First-principles data

β-Ge3N4 (P6_3/m, #176); r2SCAN; net spin moment: 0.00 μ_B/atom
BeGa2GeAs4 (I-42m); HSE06; net spin moment: 0.00 μ_B/atom
La2Pd12P7 (P-6); r2SCAN+rVV10; net spin moment: 0.00 μ_B/atom
AgZn2InS4 (I-4); HSE06; net spin moment: 0.00 μ_B/atom
Hf12Ta2CdGa4C8Bi4 (P2/m, #10); r2SCAN+rVV10; net spin moment: 0.00 μ_B/atom
ThSiS4 (I4_1/a, #88); PBEsol; net spin moment: 0.00 μ_B/atom
CoSbS (P213); r2SCAN; net spin moment: 0.00 μ_B/atom
SrYbBe4N4 (I422); HSE06; net spin moment: 0.00 μ_B/atom
SnIrRuMn (P4_2/mmc, #131); r2SCAN; net spin moment: 0.00 μ_B/atom
AlFeMnW (F-43m, #216); r2SCAN; net spin moment: 0.00 μ_B/atom
BiMg2NaTe (Pnma, #62); HSE06+D3; net spin moment: 0.00 μ_B/atom
Y4SiTe4 (I4/m, #87); r2SCAN (remark: the magnetic order is undecided); net spin moment: 0.04 μ_B/atom
layered perovskite TiSr2O4; r2SCAN; net spin moment: 0.00 μ_B/atom
CuK2H3 (P2_1/c, #14); r2SCAN; net spin moment: 0.00 μ_B/atom
Mo3InCuI8 (P-1, #2); r2SCAN+rVV10; net spin moment: 0.00 μ_B/atom
AlCoO3 (P2_1/c, #14); r2SCAN; net spin moment: 0.00 μ_B/atom